DFT results

[r2SCAN+rVV10] Na3Bi2SbTe6 [C2/m, #12], 121Sb Mössbauer parameters: isomer shift against InSb (Sb) = -7.25 mm/s, quadrupole coupling (Sb) = -0.59 mm/s, field gradient Vzz (Sb) = 1.34 ×10²¹ V/m², field gradient's asymmetry (Sb) = 0.21
[r2SCAN] CaScGa [P4/nmm, #129]: states at the Fermi level per eV per atom of its element (Ca 3d) = 0.046, states at the Fermi level per eV per atom of its element (Sc 3d) = 0.080, states at the Fermi level per eV per atom of its element (Ga 4s) = 0.001, states at the Fermi level per eV per atom of its element (Ga 4p) = 0.26